Computed values

compound, case, functional, remark, isotropic O-17 hyperfine coupling of the atom with the most spin (charge state -1) [MHz]
interstitial O near the a-HfO₂/a-In₃GaZn₂O₈ interface, "5.1 Å into the amorphous HfO2 from interface 1, bonded to 2 Hf + 1 O at charge 0, bonded to 3 Hf at charge -2", HSE06 hybrid DFT, one site in one model; this method missed its lab check, -54.0